Calculated properties

Q: What does r2SCAN+rVV10 give for I4 Li1 O12 Pd1 [P-1]?
A: The exfoliation energy (E_exf) is 37.8 meV/Å², the energy of exfoliation is 64 meV atom⁻¹ and the monolayer IP is 6.25 eV.